Q: What does LAK on r2SCAN geometries give for a Ga atom (bonded to 4 O; 2.79 Å from the defect) at interstitial H (charge -1; as a hydroxyl; nearest metals Ga at 2.4 Å, In at 2.5 Å, Ga at 2.8 Å, Ga at 2.9 Å and In at 3.0 Å) in amorphous phase of In-Ga-Zn-O with 1:2:1 cation stoichiometry (remark: such values missed their lab check; a learned potential made the glass; it may ionize in a larger cell; metals trap two of the electrons, and in HSE06 such forms are almost never as stable as charge +1; includes a lasting rearrangement of the glass; the sign means little, as η is near 1)?
A: The quadrupole interaction constant C_Q of the ⁷¹Ga nucleus is 9.2 MHz.

Q: What does HSE06 on r2SCAN geometries give for a Ga atom (bonded to 4 O; 3.99 Å from the defect) at interstitial H (charge +1; as a hydroxyl; nearest metals Zn at 2.4 Å, Ga at 2.4 Å, Ga at 2.5 Å, Ga at 2.5 Å and Zn at 2.6 Å) in amorphous phase of In-Ga-Zn-O with 1:3:6 cation stoichiometry (remark: such values missed their lab check; a learned potential made the glass; includes a lasting rearrangement of the glass)?
A: The quadrupole interaction constant C_Q of the ⁷¹Ga nucleus is 16.6 MHz.

Task: estimate the HSE06 on r2SCAN geometries result for a Ga atom (bonded to 4 O; 2.87 Å from the defect) at interstitial H (charge -1; as H on metal; nearest metals In at 1.8 Å, Ga at 2.7 Å, Zn at 2.9 Å, Ga at 2.9 Å and In at 2.9 Å) in a-InGaZnO$_4$ cooled at a rate of 3 × 10¹² K/s (remark: such values missed their lab check; a learned potential made the glass; usually not the lowest form at this charge; includes a lasting rearrangement of the glass).
Answer: quadrupole interaction constant C_Q of the ⁷¹Ga nucleus 11.2 MHz

Task: estimate the HSE06 on r2SCAN geometries result for a Ga atom (bonded to 4 O; 3.73 Å from the defect) at an O vacancy (charge 0; the missing O was bonded to 3 Ga; nearest metals Ga at 1.3 Å, Ga at 1.7 Å, Ga at 3.0 Å, Ga at 3.2 Å and Ga at 3.3 Å) in amorphous Ga2O3 (remark: such values missed their lab check; a learned potential made the glass; includes a lasting rearrangement of the glass).
Answer: quadrupole interaction constant C_Q of the ⁷¹Ga nucleus -13.7 MHz

Task: estimate the r²SCAN result for a Ga atom (bonded to 4 O; 3.58 Å from the defect) at an O vacancy holding two H (charge +2; as one H on metal and a hydroxyl; the missing O was bonded to 2 Ga and 1 Zn; nearest metals Ga at 1.7 Å, Zn at 1.9 Å, Ga at 2.5 Å, Ga at 3.1 Å and In at 3.5 Å) in amorphous phase of In-Ga-Zn-O with 1:3:2 cation stoichiometry (remark: such values missed their lab check; a learned potential made the glass).
Answer: quadrupole interaction constant C_Q of the ⁷¹Ga nucleus 17.1 MHz and asymmetry parameter of the nuclear quadrupole interaction 0.50

Task: estimate the HSE06 on r2SCAN geometries result for a Ga atom (bonded to 5 O; 3.93 Å from the defect) at interstitial H (charge -1; as H on metal; nearest metals Zn at 1.6 Å, In at 1.9 Å, In at 3.0 Å, Zn at 3.3 Å and Zn at 3.3 Å) in amorphous In-Ga-Zn oxide (In:Ga:Zn = 2:2:1) (remark: such values missed their lab check; a learned potential made the glass; usually not the lowest form at this charge; includes a lasting rearrangement of the glass).
Answer: quadrupole interaction constant C_Q of the ⁷¹Ga nucleus -5.4 MHz

Q: What does r²SCAN give for a Ga atom (bonded to 5 O; 3.66 Å from the defect) at an O vacancy holding one H (charge -1; as H on metal; the missing O was bonded to 1 In and 3 Zn; nearest metals Zn at 1.6 Å, Zn at 1.8 Å, In at 2.0 Å, Zn at 2.2 Å and Zn at 3.1 Å) in amorphous phase of In-Ga-Zn-O with 5:1:6 cation stoichiometry (remark: such values missed their lab check; a learned potential made the glass; it may ionize in a larger cell; metals trap two of the electrons, and in HSE06 such forms are almost never as stable as charge +1)?
A: The quadrupole interaction constant C_Q of the ⁷¹Ga nucleus is -21.9 MHz and the asymmetry parameter of the nuclear quadrupole interaction is 0.59.

Q: What does LAK on r2SCAN geometries give for a Ga atom (bonded to 4 O; 2.73 Å from the defect) at interstitial H (charge +1; as a hydroxyl; nearest metals Ga at 2.3 Å, Zn at 2.6 Å, Ga at 2.7 Å, Zn at 2.9 Å and Zn at 3.1 Å) in amorphous gallium zinc oxide with an atomic Ga:Zn ratio of 1:5 (remark: such values missed their lab check; a learned potential made the glass)?
A: The quadrupole interaction constant C_Q of the ⁷¹Ga nucleus is 12.8 MHz.

Task: estimate the HSE06 on r2SCAN geometries result for a Ga atom (bonded to 5 O; 2.75 Å from the defect) at an O vacancy holding two H (charge +2; as one H on metal and a hydroxyl; the missing O was bonded to 1 In and 2 Ga; nearest metals Ga at 1.6 Å, In at 2.1 Å, Ga at 2.7 Å, Ga at 3.0 Å and In at 3.2 Å) in amorphous indium gallium oxide with an atomic In:Ga ratio of 1:1 (remark: such values missed their lab check; a learned potential made the glass).
Answer: quadrupole interaction constant C_Q of the ⁷¹Ga nucleus 21.4 MHz

Q: What does HSE06 on r2SCAN geometries give for a Ga atom (neighbours O at 1.84, 1.85 and 1.89 Å; H at 1.59 Å; nearest metal In at 2.99 Å; 1.59 Å from the defect) at an O vacancy holding one H (charge +1; as H on metal; the missing O was bonded to 3 In and 1 Ga; nearest metals Ga at 1.8 Å, In at 2.3 Å, In at 2.4 Å, In at 2.8 Å and In at 3.7 Å) in amorphous indium gallium oxide with an atomic In:Ga ratio of 3:1 (remark: such values missed their lab check; a learned potential made the glass)?
A: The quadrupole interaction constant C_Q of the ⁷¹Ga nucleus is 22.5 MHz and the asymmetry parameter of the nuclear quadrupole interaction is 0.78.

Task: estimate the r²SCAN result for a Ga atom (bonded to 4 O; 3.88 Å from the defect) at interstitial H (charge +1; as a hydroxyl; nearest metals Ga at 2.3 Å, Zn at 2.3 Å, Ga at 2.4 Å, Ga at 2.6 Å and Zn at 2.8 Å) in amorphous gallium zinc oxide with an atomic Ga:Zn ratio of 1:1 (remark: such values missed their lab check; a learned potential made the glass; the sign means little, as η is near 1).
Answer: quadrupole interaction constant C_Q of the ⁷¹Ga nucleus 7.6 MHz and asymmetry parameter of the nuclear quadrupole interaction 0.94

Task: estimate the r²SCAN result for a Ga atom (neighbours O at 1.91, 1.93, 1.93, 1.96 and 1.97 Å; nearest metal Zn at 2.77 Å; 3.17 Å from the defect) at interstitial H (charge +1; as a hydroxyl; nearest metals Zn at 2.5 Å, Zn at 2.5 Å, Zn at 2.7 Å, Zn at 2.9 Å and Zn at 3.2 Å) in amorphous gallium zinc oxide with an atomic Ga:Zn ratio of 1:2 (remark: such values missed their lab check; a learned potential made the glass; includes a lasting rearrangement of the glass).
Answer: quadrupole interaction constant C_Q of the ⁷¹Ga nucleus 18.2 MHz and asymmetry parameter of the nuclear quadrupole interaction 0.79

Q: What does LAK on r2SCAN geometries give for a Ga atom (bonded to 4 O; 3.74 Å from the defect) at an O vacancy holding one H (charge -1; as H on metal; the missing O was bonded to 3 Ga; nearest metals Ga at 2.1 Å, Ga at 2.2 Å, Ga at 2.3 Å, Ga at 3.1 Å and Ga at 3.7 Å) in amorphous indium gallium oxide with an atomic In:Ga ratio of 1:5 (remark: such values missed their lab check; a learned potential made the glass; metals trap two of the electrons, and in HSE06 such forms are almost never as stable as charge +1; includes a lasting rearrangement of the glass)?
A: The quadrupole interaction constant C_Q of the ⁷¹Ga nucleus is -11.8 MHz.

Task: estimate the LAK on r2SCAN geometries result for a Ga atom (bonded to 5 O at 1.87 to 2.19 Å) in amorphous In-Ga-Zn oxide (In:Ga:Zn = 2:1:3) (defect-free, quenched sample 2) (remark: such values missed their lab check; a learned potential made the glass; the sign means little, as η is near 1).
Answer: quadrupole interaction constant C_Q of the ⁷¹Ga nucleus -16.8 MHz

Q: What does HSE06 on r2SCAN geometries give for a Ga atom (bonded to 4 O; 1.81 Å from the defect) at an O vacancy (charge +2; the missing O was bonded to 1 Ga and 3 Zn; nearest metals Ga at 1.8 Å, Zn at 2.0 Å, Zn at 2.2 Å, Zn at 2.7 Å and In at 3.6 Å) in amorphous phase of In-Ga-Zn-O with 2:1:2 cation stoichiometry (remark: such values missed their lab check; a learned potential made the glass)?
A: The quadrupole interaction constant C_Q of the ⁷¹Ga nucleus is 17.8 MHz.

Q: What does LAK on r2SCAN geometries give for a Ga atom (bonded to 4 O; to 5 O without the defect; 2.80 Å from the defect) at interstitial H (charge +1; as a hydroxyl; nearest metals Ga at 2.4 Å, In at 2.5 Å, Ga at 2.6 Å, In at 2.7 Å and Ga at 2.8 Å) in amorphous indium gallium oxide with an atomic In:Ga ratio of 1:2 (remark: such values missed their lab check; a learned potential made the glass; the sign means little, as η is near 1)?
A: The quadrupole interaction constant C_Q of the ⁷¹Ga nucleus is -20.0 MHz.